Calculated properties

According to LAK on r2SCAN geometries, an O atom (bonded to 3 Ga; 2.62 Å from the defect) at an O vacancy holding one H (charge -1; as H on metal; the missing O was bonded to 1 In, 2 Ga and 1 Zn; nearest metals Ga at 1.7 Å, Zn at 2.1 Å, In at 2.3 Å, Ga at 2.6 Å and Ga at 3.4 Å) in amorphous phase of In-Ga-Zn-O with 1:4:1 cation stoichiometry (remark: such values missed their lab check; a learned potential made the glass; metals trap two of the electrons, and in HSE06 such forms are almost never as stable as charge +1; includes a lasting rearrangement of the glass) has an electric quadrupole coupling constant C_Q of the O-17 nucleus of 4.42 MHz. According to HSE06 on r2SCAN geometries, an O atom (bonded to 3 In; 1.82 Å from the defect) at interstitial H (charge -1; as a hydroxyl; nearest metals In at 2.5 Å, In at 2.6 Å, In at 2.6 Å, In at 2.8 Å and In at 2.9 Å) in amorphous ternary oxide containing indium and zinc in a mole ratio of 5 to 1 (remark: such values missed their lab check; a learned potential made the glass; it may ionize in a larger cell; metals trap two of the electrons, and in HSE06 such forms are almost never as stable as charge +1) has an electric quadrupole coupling constant C_Q of the O-17 nucleus of 3.90 MHz. At the HSE06 on r2SCAN geometries level, an O atom (bonded to 2 In and 1 Ga; 2.94 Å from the defect) at an O vacancy holding one H (charge +1; as H on metal; the missing O was bonded to 2 In and 2 Ga; nearest metals Ga at 1.9 Å, Ga at 2.4 Å, In at 2.4 Å, In at 2.8 Å and In at 3.4 Å) in amorphous In-Ga-Zn oxide (In:Ga:Zn = 2:3:1) (remark: such values missed their lab check; a learned potential made the glass) shows an electric quadrupole coupling constant C_Q of the O-17 nucleus of 5.30 MHz. According to DFT (r2SCAN), an O atom (bonded to 3 In and 1 Zn; 2.79 Å from the defect) at an O vacancy with one H 2.9 Å away (charge -1; as H on metal; the missing O was bonded to 2 In, 1 Ga and 1 Zn; the metals nearest to the vacant site are In at 1.4 Å, Ga at 1.7 Å, In at 2.5 Å, Zn at 2.5 Å and In at 3.6 Å) in amorphous phase of In-Ga-Zn-O with 3:1:1 cation stoichiometry (remark: such values missed their lab check; a learned potential made the glass; metals trap two of the electrons, and in HSE06 such forms are almost never as stable as charge +1) has an electric quadrupole coupling constant C_Q of the O-17 nucleus of 2.87 MHz and an electric field gradient asymmetry parameter of 0.42. At the HSE06 on r2SCAN geometries level, an O atom (bonded to 4 In; 2.47 Å from the defect) at interstitial H (charge +1; as a hydroxyl; nearest metals In at 2.4 Å, In at 2.6 Å, In at 2.6 Å, In at 2.8 Å and In at 2.9 Å) in amorphous ternary oxide containing indium and gallium in a mole ratio of 3 to 1 (remark: such values missed their lab check; a learned potential made the glass) shows an electric quadrupole coupling constant C_Q of the O-17 nucleus of -2.05 MHz. According to DFT (r2SCAN), an O atom (bonded to 2 Ga and 1 Zn; 3.16 Å from the defect) at an O vacancy holding one H (charge +1; as H on metal; the missing O was bonded to 2 Ga and 1 Zn; nearest metals Ga at 1.8 Å, Zn at 2.0 Å, Ga at 3.1 Å, Ga at 3.5 Å and Zn at 3.6 Å) in amorphous ternary oxide containing gallium and zinc in a mole ratio of 1 to 1 (remark: such values missed their lab check; a learned potential made the glass; the sign means little, as η is near 1) has an electric quadrupole coupling constant C_Q of the O-17 nucleus of -4.87 MHz and an electric field gradient asymmetry parameter of 0.91. According to DFT (r2SCAN), an O atom (bonded to 2 In and 2 Zn; 3.81 Å from the defect) at an O vacancy holding two H (charge +2; as one H on metal and a hydroxyl; the missing O was bonded to 4 In; nearest metals In at 2.1 Å, In at 2.3 Å, In at 2.3 Å, In at 2.7 Å and Zn at 3.7 Å) in amorphous In-Zn oxide (In:Zn = 2:1) (remark: such values missed their lab check; a learned potential made the glass; the sign means little, as η is near 1) has an electric quadrupole coupling constant C_Q of the O-17 nucleus of 2.41 MHz and an electric field gradient asymmetry parameter of 0.97. At the DFT (r2SCAN) level, an O atom (bonded to 4 In; 2.97 Å from the defect) at an O vacancy (charge +2; the missing O was bonded to 4 In; nearest metals In at 2.2 Å, In at 2.4 Å, In at 2.5 Å, In at 2.7 Å and In at 3.6 Å) in amorphous phase of In-Ga-Zn-O with 4:1:1 cation stoichiometry (remark: such values missed their lab check; a learned potential made the glass) shows an electric quadrupole coupling constant C_Q of the O-17 nucleus of -3.96 MHz and an electric field gradient asymmetry parameter of 0.51. According to HSE06 on r2SCAN geometries, an O atom (bonded to 4 In at 2.10 to 2.59 Å) in amorphous In-Ga oxide (In:Ga = 1:1) (defect-free, quenched sample 5) (remark: such values missed their lab check; a learned potential made the glass) has an electric quadrupole coupling constant C_Q of the O-17 nucleus of 4.74 MHz. At the LAK on r2SCAN geometries level, an O atom (of a hydroxyl; neighbours Ga at 2.02 Å (which has 6 O), In at 2.26 Å (5 O), In at 2.35 Å (7 O); H at 0.994 Å; 0.99 Å from the defect) at interstitial H (charge -1; as a hydroxyl; nearest metals Ga at 2.3 Å, Ga at 2.5 Å, In at 2.5 Å, Ga at 2.9 Å and In at 3.0 Å) in amorphous ternary oxide containing indium and gallium in a mole ratio of 1 to 2 (remark: such values missed their lab check; a learned potential made the glass; metals trap two of the electrons, and in HSE06 such forms are almost never as stable as charge +1; includes a lasting rearrangement of the glass) shows an electric quadrupole coupling constant C_Q of the O-17 nucleus of -4.44 MHz and an electric field gradient asymmetry parameter of 0.54. At the LAK on r2SCAN geometries level, an O atom (bonded to 3 Ga; 3.00 Å from the defect) at an O vacancy (charge +2; the missing O was bonded to 3 Ga; nearest metals Ga at 2.1 Å, Ga at 2.6 Å, Ga at 2.7 Å, Ga at 2.9 Å and Ga at 3.8 Å) in amorphous ternary oxide containing gallium and zinc in a mole ratio of 5 to 1 (remark: such values missed their lab check; a learned potential made the glass; includes a lasting rearrangement of the glass) shows an electric quadrupole coupling constant C_Q of the O-17 nucleus of 4.04 MHz. At the HSE06 on r2SCAN geometries level, an O atom (bonded to 2 In and 1 Ga at 1.93 to 2.20 Å) in amorphous InGaZnO4 (cooled at 3 K/ps) (defect-free, quenched sample 6) (remark: such values missed their lab check; a learned potential made the glass) shows an electric quadrupole coupling constant C_Q of the O-17 nucleus of 4.05 MHz. According to HSE06 on r2SCAN geometries, an O atom (bonded to 1 In, 1 Ga and 1 Zn; 3.43 Å from the defect) at interstitial H (charge +1; as a hydroxyl; nearest metals In at 2.5 Å, In at 2.7 Å, In at 2.8 Å, Zn at 2.9 Å and Zn at 3.1 Å) in amorphous In-Ga-Zn oxide (In:Ga:Zn = 2:1:3) (remark: such values missed their lab check; a learned potential made the glass) has an electric quadrupole coupling constant C_Q of the O-17 nucleus of 4.76 MHz. According to DFT (r2SCAN), an O atom (bonded to 1 In and 3 Zn at 2.01 to 2.13 Å) in amorphous In-Zn oxide (In:Zn = 1:2) (defect-free, quenched sample 7) (remark: such values missed their lab check; a learned potential made the glass) has an electric quadrupole coupling constant C_Q of the O-17 nucleus of -1.60 MHz and an electric field gradient asymmetry parameter of 0.47. At the DFT (r2SCAN) level, an O atom (bonded to 1 Ga and 2 Zn; 3.85 Å from the defect) at an O vacancy (charge +2; the missing O was bonded to 3 Zn; nearest metals Zn at 2.1 Å, Zn at 2.7 Å, Zn at 2.7 Å, Ga at 3.2 Å and Zn at 3.3 Å) in amorphous ternary oxide containing gallium and zinc in a mole ratio of 1 to 2 (remark: such values missed their lab check; a learned potential made the glass; includes a lasting rearrangement of the glass) shows an electric quadrupole coupling constant C_Q of the O-17 nucleus of 3.50 MHz and an electric field gradient asymmetry parameter of 0.75. According to HSE06 on r2SCAN geometries, an O atom (bonded to 1 In and 2 Ga; 2.77 Å from the defect) at interstitial H (charge -1; as H on metal; nearest metals Ga at 1.5 Å, Ga at 2.2 Å, Ga at 2.6 Å, Ga at 3.2 Å and Ga at 3.3 Å) in amorphous ternary oxide containing indium and gallium in a mole ratio of 1 to 5 (remark: such values missed their lab check; a learned potential made the glass; usually not the lowest form at this charge) has an electric quadrupole coupling constant C_Q of the O-17 nucleus of 4.90 MHz. At the DFT (r2SCAN) level, an O atom (bonded to 3 In at 2.00 to 2.19 Å) in amorphous ternary oxide containing indium and gallium in a mole ratio of 2 to 1 (defect-free, quenched sample 8) (remark: such values missed their lab check; a learned potential made the glass) shows an electric quadrupole coupling constant C_Q of the O-17 nucleus of 4.64 MHz and an electric field gradient asymmetry parameter of 0.55. According to HSE06 on r2SCAN geometries, an O atom (bonded to 2 In and 2 Zn; 3.22 Å from the defect) at an O vacancy with one H 2.1 Å away (charge -1; as H on metal; the missing O was bonded to 2 In and 2 Zn; the metals nearest to the vacant site are In at 1.4 Å, Zn at 2.2 Å, Zn at 2.6 Å, Zn at 2.7 Å and In at 2.7 Å) in amorphous phase of In-Ga-Zn-O with 5:1:6 cation stoichiometry (remark: such values missed their lab check; a learned potential made the glass; the structure isn't a minimum in HSE06; it may ionize in a larger cell; metals trap two of the electrons, and in HSE06 such forms are almost never as stable as charge +1) has an electric quadrupole coupling constant C_Q of the O-17 nucleus of 2.65 MHz. According to DFT (r2SCAN), an O atom (bonded to 2 In and 2 Zn at 2.08 to 2.12 Å) in amorphous ternary oxide containing indium and zinc in a mole ratio of 1 to 1 (defect-free, quenched sample 5) (remark: such values missed their lab check; a learned potential made the glass) has an electric quadrupole coupling constant C_Q of the O-17 nucleus of 2.49 MHz and an electric field gradient asymmetry parameter of 0.45. At the LAK on r2SCAN geometries level, an O atom (bonded to 2 In and 2 Ga; 3.32 Å from the defect) at an O vacancy holding one H (charge +1; as H on metal; the missing O was bonded to 1 In, 1 Ga and 1 Zn; nearest metals Ga at 1.8 Å, In at 2.1 Å, Zn at 2.3 Å, Ga at 3.1 Å and In at 3.7 Å) in amorphous phase of In-Ga-Zn-O with 3:2:1 cation stoichiometry (remark: such values missed their lab check; a learned potential made the glass) shows an electric quadrupole coupling constant C_Q of the O-17 nucleus of 2.87 MHz. At the LAK on r2SCAN geometries level, an O atom (bonded to 1 In and 3 Zn; 3.24 Å from the defect) at interstitial H (charge +1; as a hydroxyl; nearest metals Zn at 2.3 Å, Zn at 2.4 Å, Zn at 2.5 Å, Zn at 2.5 Å and Zn at 2.8 Å) in amorphous ternary oxide containing indium and zinc in a mole ratio of 1 to 5 (remark: such values missed their lab check; a learned potential made the glass) shows an electric quadrupole coupling constant C_Q of the O-17 nucleus of -2.63 MHz. At the LAK on r2SCAN geometries level, an O atom (bonded to 3 Ga; 2.73 Å from the defect) at an O vacancy with one H 2.1 Å away (charge -1; as H on metal; the missing O was bonded to 3 Ga; the metals nearest to the vacant site are Ga at 1.4 Å, Ga at 1.6 Å, Ga at 2.2 Å, Ga at 3.2 Å and Ga at 3.6 Å) in amorphous form of Ga2O3 (remark: such values missed their lab check; a learned potential made the glass; metals trap two of the electrons) shows an electric quadrupole coupling constant C_Q of the O-17 nucleus of 5.43 MHz. According to DFT (r2SCAN), an O atom (bonded to 1 Ga and 3 Zn at 1.81 to 2.46 Å) in amorphous ternary oxide containing gallium and zinc in a mole ratio of 2 to 1 (defect-free, quenched sample 7) (remark: such values missed their lab check; a learned potential made the glass) has an electric quadrupole coupling constant C_Q of the O-17 nucleus of 3.76 MHz and an electric field gradient asymmetry parameter of 0.27.